{"formula": "monoclinic ZrO₂", "case": "platinum incorporated on the zirconium sublattice, spin state with total moment 1 μB for defect charge -1 and 0 μB for defect charge -2, metastable form of the defect at charge -1", "xc": "DD-r2SCAN", "remark": "one charge is never the lowest (negative U)", "ΔQ (-1/-2) [amu^½ Å]": 3.00, "maximum ionic displacement between the -1 and -2 charge states [Å]": 0.18}
{"formula": "4H-SiC", "case": "complex formed by carbon on the silicon site and magnesium incorporated on the silicon sublattice, Si(h) and Si(k) sites, total magnetization 3 μ_B (q = +1) and 2 μ_B (q = 0)", "xc": "DFT-HSE06", "remark": "the spin is unsure", "ΔQ (+1/0) [amu^½ Å]": 0.83, "maximum ionic displacement between the +1 and 0 charge states [Å]": 0.09}
{"formula": "o-HfO₂", "sg": "Pca2₁", "case": "aluminum incorporated on the hafnium sublattice, overall spin moment 2 μB when the defect charge is +1, 1 μB when it is 0", "xc": "DD-r2SCAN", "remark": "the same atoms are lower as another defect", "ΔQ (+1/0) [amu^½ Å]": 3.20, "maximum ionic displacement between the +1 and 0 charge states [Å]": 0.17}
{"formula": "interstitial H in the Al₂O₃/Si(001) interface region", "case": "0.8 Å into the Si from interface 1, the upper (001) face of Si against Al2O3, bonded to 1 O at charge +1, bonded to 1 Si at charge -1", "xc": "DFT-HSE06", "remark": "one site in one model; a metastable level; its rebonding leaves an atom further out short of a bond; this method missed its lab check; includes rebonding", "ΔQ (0/-1) [amu^½ Å]": 7.0}
{"formula": "O interstitial near the interface of noncrystalline SiO₂ on noncrystalline InGaZnO₄ (model 2)", "case": "on the a-SiO₂ side, 1.9 Å from interface 2, bonds: 1 O at charge +1, 1 In and 1 Si at charge -2", "xc": "DFT-HSE06", "remark": "one site in one model; this method missed its lab check; includes rebonding", "ΔQ (+1/0) [amu^½ Å]": 11.1}
{"formula": "zinc-blende CdTe", "case": "technetium incorporated on the cadmium sublattice, overall spin moment 4 μB when the defect charge is +1, 5 μB when it is 0", "xc": "HISS", "remark": "the spin is unsure", "ΔQ (+1/0) [amu^½ Å]": 5.65, "maximum ionic displacement between the +1 and 0 charge states [Å]": 0.17}
{"formula": "CuAu-I ordered In₀.₅Ga₀.₅As", "sg": "P4̄m2", "case": "palladium incorporated on the gallium sublattice, overall spin moment 1 μB when the defect charge is 0, 0 μB when it is -1", "xc": "HISS", "ΔQ (0/-1) [amu^½ Å]": 4.06, "maximum ionic displacement between the 0 and -1 charge states [Å]": 0.25}
{"formula": "beta-Ga₂O₃", "case": "rhenium incorporated on the gallium sublattice, Ga site type: 6 × O at mean 2.00 Å, spin polarization 1 μB at q = +3 and 2 μB at q = +2", "xc": "DFT-HSE06", "ΔQ (+3/+2) [amu^½ Å]": 2.17, "maximum ionic displacement between the +3 and +2 charge states [Å]": 0.14}
{"formula": "ordered Hf₀.₅Zr₀.₅O₂", "sg": "Pc", "case": "oxygen divacancy, O site with Hf×2, Zr×1 at ⟨d⟩ = 2.11 Å plus O site with Hf×2, Zr×2 at ⟨d⟩ = 2.19 Å, spin moment 0 μB at q = -2, 1 μB at q = -3", "xc": "DD-r2SCAN", "remark": "one charge is never the lowest (negative U)", "ΔQ (-2/-3) [amu^½ Å]": 2.46, "maximum ionic displacement between the -2 and -3 charge states [Å]": 0.14}
{"formula": "wurtzite ZnO", "sg": "P63mc", "case": "Ga on Zn's site next to a vacancy of O, net spin 0 μB at charge +3 and 1 μB at charge +2, in a metastable form at charge +3", "xc": "DFT-HSE06", "remark": "one charge is never the lowest (negative U); the pair isn't bound at some charges", "ΔQ (+3/+2) [amu^½ Å]": 5.89, "maximum ionic displacement between the +3 and +2 charge states [Å]": 0.54}
{"formula": "alpha-Al2O3", "sg": "R-3c", "case": "Ga on Al's site next to interstitial H, net spin 0 μB at charge +1 and 1 μB at charge 0, in a metastable form at charge 0", "xc": "DFT-HSE06", "remark": "one charge is never the lowest (negative U)", "ΔQ (+1/0) [amu^½ Å]": 2.36, "maximum ionic displacement between the +1 and 0 charge states [Å]": 0.51}
{"formula": "interstitial H near the interface of amorphous Al2O3 on SnO(001)", "case": "4.9 Å from interface 2 in a-Al₂O₃, bonded to 1 O for q = +1 and to 2 Al for q = -1", "xc": "HSE06+D3(BJ)", "remark": "one site in one model; one charge is only metastable; this method missed its lab check; includes rebonding", "ΔQ (+1/0) [amu^½ Å]": 3.5}
{"formula": "O dangling bond (backed by two Al) near the interface of amorphous Al₂O₃ on monolayer MoS₂", "case": "depth in a-Al₂O₃ = 1.2 Å, relative to interface 1", "xc": "HSE06+D3(BJ)", "remark": "one site in one model; the defect moves or rebonds away from this site; includes a wider rearrangement of the stack; not converged with the cell's size; its depth differs with its charge; this method missed its lab check; includes rebonding", "ΔQ (+1/-1) [amu^½ Å]": 9.5}
{"formula": "2H-WS₂", "case": "interstitial hydrogen, overall spin moment 1 μB when the defect charge is 0, 0 μB when it is -1", "xc": "DD-r2SCAN", "ΔQ (0/-1) [amu^½ Å]": 1.39, "maximum ionic displacement between the 0 and -1 charge states [Å]": 0.20}
{"formula": "ZrSiO4", "sg": "I41/amd", "case": "interstitial H, net spin 0 μB at charge +1 and 1 μB at charge 0", "xc": "DD-r2SCAN", "remark": "one charge is never the lowest (negative U)", "ΔQ (+1/0) [amu^½ Å]": 1.42, "maximum ionic displacement between the +1 and 0 charge states [Å]": 0.10}
{"formula": "h-BN", "sg": "P63/mmc", "case": "B on N's site, net spin 0 μB at charge 0 and 1 μB at charge -1", "xc": "DFT-HSE06", "ΔQ (0/-1) [amu^½ Å]": 1.05, "maximum ionic displacement between the 0 and -1 charge states [Å]": 0.17}
{"formula": "cubic BAs", "sg": "F4̄3m", "case": "antimony incorporated on the boron sublattice, overall spin moment 0 μB when the defect charge is +2, 1 μB when it is +1", "xc": "DD-r2SCAN", "ΔQ (+2/+1) [amu^½ Å]": 0.81, "maximum ionic displacement between the +2 and +1 charge states [Å]": 0.05}
{"formula": "rutile TiO2", "sg": "P42/mnm", "case": "Pt on Ti's site, net spin 1 μB at charge +1 and 0 μB at charge 0", "xc": "HISS", "remark": "depends on the cell's size", "ΔQ (+1/0) [amu^½ Å]": 2.61, "maximum ionic displacement between the +1 and 0 charge states [Å]": 0.21}
{"formula": "α-GaN", "case": "complex formed by tin incorporated on the gallium sublattice and interstitial hydrogen, spin state with total moment 1 μB for defect charge +1 and 0 μB for defect charge 0, metastable form of the defect at charge 0", "xc": "HISS", "remark": "one charge is never the lowest (negative U)", "ΔQ (+1/0) [amu^½ Å]": 2.10, "maximum ionic displacement between the +1 and 0 charge states [Å]": 0.27}
{"formula": "cubic Y2O3", "sg": "Ia-3", "case": "Fe on Y's site, on the Y site with 6 O neighbours at a mean 2.28 Å, net spin 4 μB at charge -1 and 3 μB at charge -2, in a metastable form at charge -1", "xc": "DFT-r2SCAN", "ΔQ (-1/-2) [amu^½ Å]": 2.97, "maximum ionic displacement between the -1 and -2 charge states [Å]": 0.29}
{"formula": "diamond cubic Si", "case": "complex formed by a germanium substitutional and interstitial chlorine, overall spin moment 0 μB when the defect charge is +1, 1 μB when it is 0", "xc": "DFT-HSE06", "remark": "the pair isn't bound at some charges; depends on the cell's size", "ΔQ (+1/0) [amu^½ Å]": 1.20, "maximum ionic displacement between the +1 and 0 charge states [Å]": 0.16}
{"formula": "O vacancy near the interface of HfO2/SiO2 on Si(001) (model 2)", "case": "1.0 Å into the a-SiO₂ layer from interface 3, its second interface with HfO₂, bonded to 2 Si", "xc": "DFT-HSE06", "remark": "one site in one model; one charge is only metastable; not converged with the cell's size; this method missed its lab check; includes rebonding", "ΔQ (+2/0) [amu^½ Å]": 33.8}
{"formula": "c-In₂O₃", "case": "complex formed by an indium vacancy defect and interstitial fluorine, In site type: 6 × O at mean 2.19 Å, spin polarization 2 μB at q = 0 and 1 μB at q = -1", "xc": "DFT-r2SCAN", "remark": "the same atoms are lower as another defect; one charge is never the lowest (negative U)", "ΔQ (0/-1) [amu^½ Å]": 3.72, "maximum ionic displacement between the 0 and -1 charge states [Å]": 0.48}
{"formula": "argutite (GeO₂)", "case": "manganese incorporated on the germanium sublattice, overall spin moment 3 μB when the defect charge is 0, 4 μB when it is -1", "xc": "DFT-r2SCAN", "ΔQ (0/-1) [amu^½ Å]": 1.19, "maximum ionic displacement between the 0 and -1 charge states [Å]": 0.12}
{"formula": "wurtzite AlN", "case": "silver incorporated on the aluminum sublattice, overall spin moment 3 μB when the defect charge is +1, 2 μB when it is 0", "xc": "DFT-HSE06", "ΔQ (+1/0) [amu^½ Å]": 1.07, "maximum ionic displacement between the +1 and 0 charge states [Å]": 0.07}
{"formula": "2H-MoS2", "sg": "P63/mmc", "case": "interstitial H, net spin 0 μB at charge +1 and 1 μB at charge 0", "xc": "HISS", "ΔQ (+1/0) [amu^½ Å]": 2.33, "maximum ionic displacement between the +1 and 0 charge states [Å]": 1.08}
{"formula": "InGaZnO₄", "sg": "P2/m", "case": "complex formed by interstitial oxygen and interstitial oxygen, cation-ordered cell, M = 1 μB at charge +1, M = 0 μB at charge 0", "xc": "DFT-r2SCAN", "remark": "one charge is never the lowest (negative U); the pair isn't bound at some charges; one charge would lose its carrier to a band", "ΔQ (+1/0) [amu^½ Å]": 4.11, "maximum ionic displacement between the +1 and 0 charge states [Å]": 0.63}
{"formula": "C", "sg": "Fd3̄m", "case": "platinum substitutional, overall spin moment 0 μB when the defect charge is +2, 1 μB when it is +1", "xc": "DD-r2SCAN", "ΔQ (+2/+1) [amu^½ Å]": 1.59, "maximum ionic displacement between the +2 and +1 charge states [Å]": 0.11}
{"formula": "interstitial H near the interface of nitrided SiO2 on Si(110)", "case": "0.5 Å from interface 1 in a-SiO₂, bonded to 1 N for q = +1 and to 1 Si for q = -1", "xc": "DFT-HSE06", "remark": "one site in one model; one charge is only metastable; this method missed its lab check; includes rebonding", "ΔQ (+1/-1) [amu^½ Å]": 5.2}
{"formula": "low quartz (SiO₂)", "case": "complex formed by carbon incorporated on the silicon sublattice and an oxygen vacancy defect, spin state with total moment 0 μB for defect charge -2 and 1 μB for defect charge -3, metastable form of the defect at charge -2", "xc": "HISS", "remark": "it has rearranged away from the named sites; an unsure charge correction", "ΔQ (-2/-3) [amu^½ Å]": 14.55, "maximum ionic displacement between the -2 and -3 charge states [Å]": 1.75}
{"formula": "V_O near the interface of orthorhombic HfO₂ with its (100) face on amorphous Al₂O₃", "case": "4.2 Å from interface 1 in a-Al₂O₃, coordinated by 3 Al", "xc": "DFT-HSE06", "remark": "one site in one model; not converged with the cell's size; a lower structure may be missing; this method missed its lab check; includes rebonding", "ΔQ (+2/0) [amu^½ Å]": 12.6}
{"formula": "rutile SnO₂", "sg": "P4₂/mnm", "case": "mercury incorporated on the tin sublattice, overall spin moment 1 μB when the defect charge is -1, 0 μB when it is -2", "xc": "DFT-r2SCAN", "ΔQ (-1/-2) [amu^½ Å]": 1.44, "maximum ionic displacement between the -1 and -2 charge states [Å]": 0.09}